Simulation summary

Within PBE, a 2D sheet of Bi1 Sb1 Sn1 Te4 is found to have an electron affinity χ of 4.39 eV. Within r2SCAN, a 2D sheet of Hf1 Se2 Te2 Zr1 is found to have an electron affinity χ of 4.88 eV.